DFT results

r2SCAN run on barium manganese tungstate (Ba2MnWO6) (I4/mmm), oxygen-site fluorine (F_O), 1 of 18 replaced (remark: not the ground state) finished: net spin magnetisation per cell = 14 Bohr magnetons, largest on-site spin moment = 4.297 Bohr magnetons
HSE06 run on Ba1 Cr2 O8 Pb1 (I-4) finished: calculated density = 5.330 g cm⁻³, avg. NN distance rNN = 1.813 Å, a-axis lattice constant = 5.287 Å, lattice parameter c = 12.85 Å, average nearest-neighbor distance around Ba (CN = 8) = 2.754 Å, average nearest-neighbor distance around Pb (CN = 8) = 2.688 Å
PET-OMat-S (machine-learned potential) run on Bi1 C1 Ca1 La2 (P4/mmm) finished: heat of formation = -0.51 eV atom⁻¹
PBEsol run on Al1 In4 P4 Sb1 (Cm) (remark: doubtful: it relaxed to a cell whose proportions differ from the given one's by over 8%; without LO-TO splitting) finished: maximum zone-center phonon frequency (no LO-TO splitting) = 418 cm⁻¹
PBEsol run on Mo1 N6 Ta1 W4 (P3m1), neutral missing tungsten atom (v_W) (site 3 of 4), 48-atom simulation cell finished: density of states N(E) averaged over approximately EF ± 0.4 eV = 0.596 states/eV per atom
M05 run on Al4 As3 Sb1 (I-42m) finished: theoretical width of the largest electronic gap close to EF = 2.624 eV, theoretical energy separation between the highest filled and lowest empty states = 2.624 eV
r2SCAN+rVV10 run on Pb2 Se2 Sn1 Te1 (P3m1), tin-site copper (Cu_Sn), 1 of 4 replaced (remark: doubtful) finished: substitution energy E_sub = 1.13 eV
r2SCAN run on Al6 As6 Ga1 P1 (R3m), neutral missing arsenic atom (v_As) (site 2 of 6), 42-atom simulation cell finished: theoretical energy separation between the highest filled and lowest empty states = 0.000 eV
SOGGA run on In3 Sr4 Zn1(110) slab (P4/mmm), thickness t = 11.1 Å finished: theoretical energy band gap = 0.00 eV
HSE06 run on Ba1 Ni1 O2 (Cmcm), nickel-site silicon (Si_Ni), 1 of 8 replaced finished: theoretical width of the largest electronic gap close to EF = 2.322 eV, theoretical energy separation between the highest filled and lowest empty states = 2.322 eV, net spin magnetisation per cell = 2 Bohr magnetons, largest on-site spin moment = 1.061 Bohr magnetons
r2SCAN run on NiAs-type AlAs (P63/mmc), Se substituting for Al, 1 in 18 (remark: doubtful) finished: substitution energy E_sub = 2.12 eV
SCAN run on beta-dichromium nitride, chromium-site tungsten (W_Cr), 1 of 18 replaced finished: density of states N(E) averaged over approximately EF ± 0.4 eV = 1.006 states/eV per atom
r2SCAN run on As3 Ba1(110) slab (P21/c), thickness t = 9.9 Å finished: γ_surf = 0.43 J/m2
PET-OMAD-S (machine-learned potential) run on Cl1 I3 K4 (Pm-3m) finished: heat of formation = -1.65 eV atom⁻¹
HSE06 run on ScHfPt (Pnma), Ni substituting for Pt, 1 in 8 finished: substitution energy E_sub = 2.11 eV
HSE06 run on Al3 Pd1 Zr2 (R-3m) finished: density of states N(E) averaged over approximately EF ± 0.4 eV = 0.641 states/eV per atom